Computed values

amorphous InGaZnO<sub>4</sub> generated with a cooling rate of 3 K/ps, In atom (with a share of the trapped electrons; neighbours O at 2.06, 2.21, 2.41 and 2.42 Å; nearest metal In at 2.85 Å; 2.13 Å from the defect) at an O vacancy holding one H (charge -1; as H on metal; the missing O was bonded to 2 In, 1 Ga and 1 Zn; nearest metals In at 1.3 Å, In at 2.1 Å, Ga at 2.3 Å, Zn at 2.7 Å and Ga at 3.4 Å) by HSE06 ΔSCF on r²SCAN geometries (remark: not checked against measurements; a learned potential made the glass; metals trap two of the electrons, and in HSE06 such forms are almost never as stable as charge +1; without the cell's charged background, about 0.2 eV higher per unit of positive charge) → core-level In 3d binding-energy shift (relative to its element's mean in the defect-free film) -0.32 eV